Formula	Symmetry	System	Method	WF [eV]
WTa₄	-	film, in (100) orientation,, approx. thickness: 7 Å, orientation: {210} (parent cubic basis), substitution: Nb for outermost Ta	rMS-RPBEl	3.8
AgMgBa(001) surface	Pnma, #62	d_slab = 13.5 Å	rev-vdW-DF2	2.4